DFT results

[r²SCAN] Mg2Ag2AsO6 (space group C2/m): O 2p orbital occupancy per atom = 5.1, occupied O 2p band centre relative to E_F = -3.07 eV
[r2SCAN+rVV10] Co2TeSeBr2 (space group Pmm2): Se 4p orbital occupancy per atom = 4.4, occupied Se 4p band centre relative to E_F = -3.65 eV, Br 4p orbital occupancy per atom = 5.4, occupied Br 4p band centre relative to E_F = -3.18 eV
[r²SCAN] RbSnH3 (rubidium tin hydride) (space group Pnma): Rb 4p orbital occupancy per atom = 6.0, occupied Rb 4p band center relative to the valence band maximum = -10.83 eV, Sn 5s orbital occupancy per atom = 1.5, occupied Sn 5s band center relative to the valence band maximum = -5.76 eV, Sn 5p orbital occupancy per atom = 2.6, occupied Sn 5p band center relative to the valence band maximum = -1.92 eV
[r²SCAN] Cs2LiMnC6N6 (space group Fm-3m): Cs 5p orbital occupancy per atom = 6.0, occupied Cs 5p band center relative to the valence band maximum = -8.28 eV, Mn 3d orbital occupancy per atom = 5.5, occupied Mn 3d band center relative to the valence band maximum = -3.25 eV, C 2p orbital occupancy per atom = 2.6, occupied C 2p band center relative to the valence band maximum = -4.34 eV
[r²SCAN] MnPd6Au intermetallic (space group P4/mmm): Mn 3d orbital occupancy per atom = 5.4, occupied Mn 3d band centre relative to E_F = -2.85 eV, Pd 4d orbital occupancy per atom = 9.3, occupied Pd 4d band centre relative to E_F = -2.49 eV, Au 5d orbital occupancy per atom = 9.7, occupied Au 5d band centre relative to E_F = -4.08 eV
[r2SCAN+rVV10] Y6WTe2 (space group P-62m): Y 4d orbital occupancy per atom = 2.1, occupied Y 4d band centre relative to E_F = -1.71 eV, W 5d orbital occupancy per atom = 5.1, occupied W 5d band centre relative to E_F = -1.45 eV, Te 5s orbital occupancy per atom = 1.6, occupied Te 5s band centre relative to E_F = -12.69 eV
[r²SCAN] LaPd4Bi intermetallic (space group F-43m): La 5d orbital occupancy per atom = 2.1, occupied La 5d band centre relative to E_F = -2.89 eV, La 4f orbital occupancy per atom = 0.2, occupied La 4f band centre relative to E_F = -1.84 eV, Pd 4d orbital occupancy per atom = 9.3, occupied Pd 4d band centre relative to E_F = -2.70 eV
[r²SCAN] Li7CrN4 (lithium chromium nitride) (space group P42/nmc): Cr 3d orbital occupancy per atom = 4.3, occupied Cr 3d band center relative to the valence band maximum = -4.65 eV, N 2p orbital occupancy per atom = 4.6, occupied N 2p band center relative to the valence band maximum = -3.93 eV
[r2SCAN+rVV10] CsRbPtTe2 (cesium rubidium platinum telluride) (space group Imm2): Cs 5p orbital occupancy per atom = 6.0, occupied Cs 5p band center relative to the valence band maximum = -8.98 eV, Rb 4p orbital occupancy per atom = 6.0, occupied Rb 4p band center relative to the valence band maximum = -11.85 eV, Pt 5d orbital occupancy per atom = 9.1, occupied Pt 5d band center relative to the valence band maximum = -2.49 eV
[r²SCAN] K3AsO3S (space group R3c): K 3p orbital occupancy per atom = 6.0, occupied K 3p band center relative to the valence band maximum = -11.89 eV, As 4s orbital occupancy per atom = 0.7, occupied As 4s band center relative to the valence band maximum = -8.00 eV, As 4p orbital occupancy per atom = 1.5, occupied As 4p band center relative to the valence band maximum = -4.14 eV
[r²SCAN] Y5Al3 intermetallic (space group P63/mcm): Y 4d orbital occupancy per atom = 1.9, occupied Y 4d band centre relative to E_F = -1.16 eV, Al 3p orbital occupancy per atom = 2.5, occupied Al 3p band centre relative to E_F = -1.20 eV
[r²SCAN] LaCoP2 (lanthanum cobalt phosphide) (space group P4/nmm): La 5d orbital occupancy per atom = 2.2, La 4f orbital occupancy per atom = 0.2, occupied La 4f band centre relative to E_F = -2.06 eV, Co 3d orbital occupancy per atom = 8.0, occupied Co 3d band centre relative to E_F = -2.20 eV, P 3p orbital occupancy per atom = 3.5